## orthorhombic MnFeB3 in Cmcm, orthorhombic, (0 0 1) surface, thickness t = 7.4 Å
PBEsol results
surface energy: 3.0 J/m2

## D019 MoIr3, (0001) surface, thickness t = 8.7 Å
PBEsol results
surface energy: 2.9 J/m2

## Li2MnF5 in C2/c, neutral Li interstitial, 32-atom cell
PBEsol+DMFT results
largest lasting moment of a d shell in the paramagnet: 4.895 μB
largest instantaneous moment of a d shell: 4.905 μB

## tetragonal Hf4InGa in P4/mcc, tetragonal
r²SCAN results
lattice constant a: 6.837 Å
lattice constant c: 5.373 Å